[ωB97M-V/SMD//B3LYP-D4 with no outer waters] [Sc(C6H6O7)(H2O)4]+ in water, distorted pentagonal bipyramidal, singlet, ligand bound by 1 alcohol OH and 2 carboxyl O, protonated at carboxyl O and coordinated alcohol O; ligand, in any protonation state: citrate: lowest Wiberg bond order from Sc to the ligand's carboxyl O = 0.43, highest Wiberg bond order from Sc to the ligand's carboxyl O = 0.54, Wiberg bond order from Sc to the ligand's alcohol OH = 0.29, lowest Wiberg bond order from Sc to water = 0.32, highest Wiberg bond order from Sc to water = 0.34